F1 O1 Sc1 (No. 11), temperature: 300 / HSE06 / phonon thermal conductivity along c at 300 K from Boltzmann transport calculations with the HSE06 hybrid functional: 9.96 W m⁻¹ K⁻¹
AgNiCoO₄ (silver nickel cobalt oxide) (No. 10), temperature: 300 / HSE06 / phonon thermal conductivity along c at 300 K from Boltzmann transport calculations with the HSE06 hybrid functional: 26.98 W m⁻¹ K⁻¹
Li₂BaMo₂O₈ (lithium barium molybdenum oxide) (No. 15), temperature: 300 / HSE06 / phonon thermal conductivity along c at 300 K from Boltzmann transport calculations with the HSE06 hybrid functional: 2.07 W m⁻¹ K⁻¹
MgBeS₂ (magnesium beryllium sulfide) (No. 33), temperature: 300 / HSE06 / phonon thermal conductivity along c at 300 K from Boltzmann transport calculations with the HSE06 hybrid functional: 18.14 W m⁻¹ K⁻¹